First-principles data

Task: estimate the PW91 result for La4Bi3Sb (Pm-3m) (remark: doubtful: it includes the strain energy of another functional's geometry).
Answer: energy of mixing from LaSb and LaBi in the Fm-3m structure 2.514 meV/atom